DFT results

HSE06 hybrid DFT gives RhPt2Zn(100) surface (I4/mmm, no. 139) (7.7 Å thin film) a calculated band gap of 0.00 eV.
HSE06 hybrid DFT predicts that a (001) film of Ni5GeAs2 (about 11 Å thick (on the ordered crystal's own axes), with P for the outermost As) has a density of states within about 0.2 eV of the Fermi level of 0.341 states/eV per atom.
AM05 gives an O substitutional on N in Ga4N2PAs (Pmm2, no. 25) (25% O doping) a calculated gap between filled and empty levels of 0.000 eV.
r2SCAN meta-GGA gives a Sb substitutional on Mo in ordered W0.5Mo0.5S0.5Se1.5 (P-6m2, no. 187) (1 in every 6 substituted) (remark: doubtful) a net spin moment of the cell of 0.360 μB and a largest spin moment on one atom of 0.147 μB.
HISS predicts that Heusler YPd2Sn has a calculated band gap of 0.00 eV. In the lab, YPd2Sn (Fm-3m) shows a band gap of 0 eV (D0_3 (BiF3 type), a metal, no gap).
SCAN+rVV10 gives a P substitutional on C (site 6 of 6) in GeSiC3 (Cm, no. 8) (1 in every 18 substituted) a density of states within about 0.4 eV of the Fermi level of 0.128 states/eV per atom.
HSE12s gives a neutral vacant Se site (next to 1 Mo and 2 V) in WMo2VSe8 (Pmm2, no. 25) (24-atom supercell) a net spin moment of the cell of 1.996 μB and a largest spin moment on one atom of 1.897 μB.
r2SCAN+SOC predicts that a Rh substitutional on Pt in Cu3Au-type TiPt3 (1 in every 24 substituted) has a density of states within about 0.4 eV of the Fermi level of 0.527 states/eV per atom.
GGA-PBEsol predicts that rock-salt SnAs (Fm-3m) has a density of states within about 0.2 eV of the Fermi level of 0.321 states/eV per atom and a mean Fermi velocity of 14.77 10⁵ m/s.
DFT-LDA gives Sr2Cu3S4O (Imm2, no. 44) a density of states within about 0.4 eV of the Fermi level of 0.527 states/eV per atom.
GGA-PBEsol predicts that MoW3Si4Ge4 (Immm) has a volume of 14.1 Å³/atom.
HSE06 hybrid DFT gives neutral Ba on the Au site (8-fold site) in BaAu3Si (C2/m, no. 12) (30-atom supercell) a density of states within about 0.4 eV of the Fermi level of 0.369 states/eV per atom.
HSE06+D3(BJ) predicts that a Cd substitutional on Ga (site 2 of 3) in ordered In0.625Ga0.375Se0.875S0.125 (P1, no. 1) (1 in every 6 substituted) has a calculated widest gap near the Fermi level of 0.855 eV and a calculated gap between filled and empty levels of 0.000 eV.
r2SCAN meta-GGA predicts that a Ni substitutional on Au (14-fold site) in Au8Cu4Bi (C2/m, no. 12) (1 in every 16 substituted) has a density of states within about 0.4 eV of the Fermi level of 0.370 states/eV per atom.
MACE-MPA-0 (machine-learned potential) gives a neutral Pt-on-Zr antisite in ZrMnPt2 (P4/mmm) (32-atom cell, from the pure elements) a defect formation energy of 1.51 eV.
PET-OMat-S (machine-learned potential) gives a Cd substitutional on Al (12-fold site) in CoAg2Al2 (I4mm, no. 107) (1 in every 10 substituted) a substitution energy of 0.21 eV.
r2SCAN+rVV10 gives neutral Ti on the Fe site in TiFe4Zn (F-43m, no. 216) (24-atom supercell) (remark: doubtful) a density of states within about 0.4 eV of the Fermi level of 0.743 states/eV per atom, a spin polarisation near the Fermi level of -37.71 %, a net spin moment of the cell of 24.86 μB and a largest spin moment on one atom of 2.375 μB.
r2SCAN meta-GGA predicts that a N substitutional on C in Ge5Si2C (Cmm2, no. 35) (1 in every 4 substituted) has a substitution energy of 0.03 eV.
HISS gives the (001) surface of Ca3VN3 (Cmcm) (5.0 Å film) an ionization energy of 3.44 eV.
r2SCAN+D3(BJ) predicts that the (001) surface of RbBeF3 (P212121) (6.3 Å film) has a surface energy of 0.22 J/m2.
PET-OMat-S (machine-learned potential) predicts that a neutral vacant Mn site (next to 3 Co, 3 Mn and 6 Nb) in Nb3Mn5Co3Al (P3m1, no. 156) (36-atom simulation cell, with respect to the elemental phases) has a defect formation energy of 2.43 eV.
r2SCAN+D3(BJ) predicts that the (100) surface plane of tetraberyllium boride (Be4B) (P4/nmm, no. 129) (6.7 Å thin film) has a calculated band gap of 0.00 eV.
vdW-DF3-opt2 predicts that LaRh2P2(100) surface (P4/nmm, no. 129) (8.3 Å thin film) has a work function of 4.15 eV.
HSE06 hybrid DFT predicts that PtNb2Te6 (C2/m, no. 12) has a calculated band gap of 0.00 eV.